Computed values

crystal & space group & theory & remark & bulk modulus B [GPa] \\
\hline
WRh$_{2}$Ni & I4/mmm, no. 139 & PET-OMat-S (machine-learned potential) & - & 270 \\
Cs2AuI & Cmcm & PBEsol & - & 9 \\
Li12BiSb3 & Pm-3m & LDA & - & 37 \\
AlGeO3 & P-31m & optPBE-vdW & - & 130 \\
ZnPtAs & F$\bar{4}$3m, no. 216 & N12 & - & 129 \\
Rb$_{2}$K$_{2}$HgP$_{2}$ & R$\bar{3}$m, no. 166 & PBEsol & - & 17 \\
LaZnGa & Imm2, no. 44 & PET-OMat-S (machine-learned potential) & - & 52 \\
Cs$_{2}$H$_{6}$GeO$_{6}$ & R$\bar{3}$, no. 148 & SevenNet-l3i5 (machine-learned potential) & doubtful: it relaxed to a cell whose proportions differ from the given one's by over 8% & 15 \\
AlGa$_{3}$O$_{6}$ & Cm, no. 8 & PET-OMAD-S (machine-learned potential) & - & 170 \\
TiPt$_{4}$Al$_{3}$ & I4/mmm, no. 139 & PBEsol & - & 204 \\
Ag$_{4}$SiGeSeS$_{5}$ & Cm, no. 8 & SevenNet-l3i5 (machine-learned potential) & - & 49 \\
BaEuIr$_{2}$Ge$_{6}$ & Amm2, no. 38 & MACE-MPA-0 (machine-learned potential) & - & 81 \\
LiRhS$_{2}$ & P$\bar{3}$m1, no. 164 & PBEsol & - & 76 \\
LiAgAl$_{2}$Se$_{4}$ & I$\bar{4}$2m, no. 121 & PBEsol & - & 50 \\
Mg$_{2}$Zn$_{2}$SeTe$_{3}$ & P$\bar{4}$m2, no. 115 & PBEsol & - & 45 \\
Mg2Pd3As & R-3m & SevenNet-0 (machine-learned potential) & - & 103 \\